First-principles data

[TM] keatite (SiO2), Pd at the Si position (site 1 of 2), 1 in every 12 substituted (remark: doubtful: it includes the strain energy of another functional's geometry): substitutional energy = 10.19 eV
[HSE06] ordered BaSn0.5Si0.25Ge2.25 (Cm, no. 8): density of states within about 0.4 eV of the Fermi energy = 0.342 states/eV per atom
[r2SCAN] scheelite-type CaSeO4, neutral missing Se atom, 24-site supercell: average nearest-neighbor outward relaxation at the defect site = -0.331 angstrom, largest displacement magnitude among host-lattice atoms = 1.246 angstrom
[r2SCAN] SrRu2O6 (P-31m) (remark: doubtful: two programs disagree under PBEsol): R(589 nm) = 3.463 %, refractive index at a wavelength of 589 nm = 1.447
[HSE06] SrCd2Ge2(1 0 0) surface (I4/mmm, no. 139), 8.9-Å-thick slab: theoretical energy band gap = 0.00 eV
[PBEsol] TiAu9 (C2/m, no. 12): frequency of the lowest Γ-point optical mode (negative values denote imaginary frequencies) = 44.12 cm⁻¹
[HSE06] PtPd3Bi8 (R-3, no. 148), Ge at the Bi position (next to 1 Bi and 3 Pd), 1 in every 16 substituted: substitutional energy = 0.47 eV
[r2SCAN] hcp Ni (P6_3/mmc, no. 194), Pt substitutional, 1 in every 36 substituted: substitutional energy = -0.20 eV
[PBEsol] BaMgPtGe2 (I-4m2, no. 119): K0 = 71 GPa
[HSE06] Ga2SSe2 (I4_1md, no. 109), neutral missing S atom, 30 atoms per supercell, pure elements as reference: defect formation enthalpy ΔHf = 2.60 eV
[LDA] ordered Ga0.2Al0.8N (Immm, no. 71): CBM effective mass = 0.52 mₑ
[r2SCAN+SOC] TiPd7 (I4/mmm, no. 139) (remark: doubtful): density of states within about 0.4 eV of the Fermi energy = 0.765 states/eV per atom
[vdW-DF] Ru2Co4Cu (P3m1): density of states within about 0.4 eV of the Fermi energy = 1.058 states/eV per atom, spin polarisation in the vicinity of the Fermi level = -33.10 %, maximum local spin moment = 1.635 μ_B
[r2SCAN+rVV10] PtNiZn3 (C2/c, no. 15): density of states within about 0.2 eV of the Fermi energy = 0.281 states/eV per atom
[TM] Ti2Rh (I4/mmm), Ru substituting for Rh, 1 in 9: density of states within about 0.4 eV of the Fermi energy = 0.656 states/eV per atom
[PBEsol] Rb2AuBi (Cmcm), Mn substituting for Au, 1 in 8: substitutional energy = 1.80 eV